Simulation summary

r2SCAN+D3(BJ) run on Zr2NbTe6 [C2/m], sheet, 1 layer finished: work function φ = 4.8 eV
DFT (r2SCAN) run on tetragonal Ag3Te2(101) [No. 113], 8.3-Å-thick slab (remark: doubtful: this method may have relaxed the cell to another structure than the given one) finished: work function φ = 5.4 eV
AM05 run on orthorhombic ZrAuAl2(100) [No. 63], 10.2-Å-thick slab finished: work function φ = 4.0 eV
AM05 run on Sc4Pt2AgZn [R-3m], (11-20) surface, 9.3 Å film finished: work function φ = 3.1 eV